At the r²SCAN level, a regular Si-Si bond with an added Cl atom near the Si4O5N2/Si(001) interface (1.0 Å into the Si from interface 1) (remark: one site in one model; the passivant doesn't stay bonded at the defect; not checked against measurements) shows a Cl detachment energy to a free atom (electron chemical potential at Si midgap, positive if bound) of 2.11 eV and a dissociation energy to release a free Cl atom with the Fermi level at the CBM of Si (positive if bound) of 2.49 eV.
At the r²SCAN level, an N vacancy with added Cl near the interface of SiO2 on the polar faces of GaN (1.3 Å into the GaN from interface 1, the Ga face, (0001), of GaN against SiO2) (remark: one site in one model; the defect moves or rebonds away from this site; not checked against measurements) shows a detachment energy of chlorine as a free atom, with the charge state staying at +1 of 2.05 eV.
According to HISS, an O vacancy with added Cl near the interface of amorphous HfO2 on amorphous SiO2 (1.2 Å into the amorphous HfO2 from interface 1) (remark: one site in one model; not checked against measurements) has a detachment energy of chlorine as a free atom, with the charge state staying at 0 of 3.73 eV and a detachment energy of chlorine as a free atom when the Fermi level lies at the conduction band edge of amorphous HfO2 of 4.68 eV.
According to HISS, a normal Si–Si bond with one extra Cl near the interface of Si(001) with nitrided SiO2 (1.2 Å into the Si from interface 1) (remark: one site in one model; not checked against measurements) has a binding energy relative to an isolated Cl atom with the Fermi level at the Si valence band maximum (positive = bound) of 2.22 eV, a Cl detachment energy to a free atom (electron chemical potential at Si midgap, positive if bound) of 1.51 eV and a dissociation energy to release a free Cl atom with the Fermi level at the CBM of Si (positive if bound) of 2.14 eV.
According to HISS, the complex of Cl with a Si dangling bond (three Si neighbors) in the vicinity of the Si(001)/HfSiO4 interface (0.7 Å into the Si from interface 1, the upper (001) face of Si against HfSiO4) (remark: one site in one model; the site was built around H, so may be tight; a lower structure may be missing; not checked against measurements) has a detachment energy of chlorine as a free atom, with the charge state staying at 0 of 3.41 eV, a binding energy relative to an isolated Cl atom with the Fermi level at the Si valence band maximum (positive = bound) of 3.16 eV, a Cl detachment energy to a free atom (electron chemical potential at Si midgap, positive if bound) of 3.41 eV and a dissociation energy to release a free Cl atom with the Fermi level at the CBM of Si (positive if bound) of 3.29 eV.
According to r²SCAN, V_O with added Cl near the a-HfO2/a-InGaZnO4 interface (5.7 Å into the amorphous HfO2 from interface 1) (remark: one site in one model; a lower structure may be missing; the defect moves or rebonds away from this site; includes a wider rearrangement of the stack; not checked against measurements) has a detachment energy of chlorine as a free atom, with the charge state staying at +2 of 1.13 eV.
At the HSE level, V_O with added Cl near the a-La2O3/a-SiO2 interface (1.8 Å into the amorphous La2O3 from interface 1) (remark: one site in one model; a nearby site is lower; a lower state of another sort isn't counted; includes a wider rearrangement of the stack; not checked against measurements) shows a detachment energy of chlorine as a free atom, with the charge state staying at +1 of 5.53 eV.